First-principles data

tetragonal Ga<sub>2</sub>IrLaPd in No. 129, (100) slab, 8.5 Å slab by PBEsol → surface energy 1.26 J/m²
tetragonal HfRh<sub>5</sub>Y<sub>4</sub> in No. 123, (110) slab, 4.7 Å slab by r2SCAN+D3(BJ) → surface energy 1.57 J/m²
tetragonal AlBaGaTe<sub>4</sub> in No. 125, (100) slab, 4.2 Å slab by r2SCAN → surface energy 0.24 J/m²
SrOs2O6 in P-31m, (10-11) surface, 10.2 Å film by r2SCAN → surface energy 0.77 J/m²